First-principles data

1. bare RuAl(110), surface Ru atom (bonded to 6 Al and 4 Ru, and to N of the adsorbate; level with the adsorbate-free surface's top heavy atom; one of 2 alike) beside intact adsorbed NH, coverage 1.00 per nm²: PBEsol ΔSCF on r²SCAN+rVV10 geometries (remark: its lab check passed, but had no case like this) XPS chemical shift of Ru 3d5/2 from the substrate component 0.34 eV